DFT results

DFT-r2SCAN gives SnLa2TiO6 [P2_1/c, No. 14] an electron effective mass of 0.73 m₀.
DFT-PBEsol predicts that Zr4TiCu [P4/mmm, No. 123] has a frequency of the lowest Γ-point optical mode (negative values denote imaginary frequencies) of 69.95 cm^-1.
MACE-MPA-0 (machine-learned potential) gives AuAsTe4 [C2/m, No. 12] (-1.5% axial strain in the [100] direction) a mean atomic volume of 27.3 Å³ per atom.
DFT-PBEsol predicts that RuO2 [Pa-3] has a N(E) within ~0.4 eV of EF of 0.541 states/eV per atom.
rev-vdW-DF2 gives ordered K0.5Na0.5BaBr3 [R3, No. 146] (-0.75% isotropic strain within the (0001) plane) a computed bandgap energy of 4.32 eV.
PET-OMAD-S (machine-learned potential) predicts that Pb3Zn2SeTe4 [R3m, No. 160] (cell parameters taken from Hg3Zn2SeTe4) has a frequency of the lowest Γ-point optical mode (negative values denote imaginary frequencies) of -29.32 cm^-1.
DFT-r2SCAN predicts that Al4CO4 [Cmc2_1, No. 36] (+2% axial strain in the [010] direction) has a low-frequency dielectric constant of 5.9.
vdW-DF2 predicts that LaAuGa2 [R-3m, No. 166] has a N(E) within ~0.2 eV of EF of 0.554 states/eV per atom, an average band velocity magnitude at EF of 5.015 10⁵ m/s, a direction-averaged ωp of 4.069 eV, an unscreened plasma energy in the basal plane of 4.257 eV, a ħω_p,c of 3.663 eV and a ρ0λ averaged over transport directions of 16.45 10⁻¹⁶ Ω m².
DFT-PBEsol predicts that Li2BaZrO4 [I-42m, No. 121] has a Debye temperature derived from elastic moduli of 344.3 K.
DFT-PBEsol predicts that V6B3C [Amm2, No. 38] (remark: without LO-TO splitting) has a maximum zone-center phonon frequency (no LO-TO splitting) of 775 cm^-1.
PBEsol+DMFT predicts that half-Heusler ZrRhBi has a computed bandgap energy of 0.98 eV.
DFT-HSE06 predicts that In3GaP2Sb2 [C2/m] (on the lattice of In3GaAs2Sb2) has a N(E) within ~0.2 eV of EF of 0.373 states/eV per atom.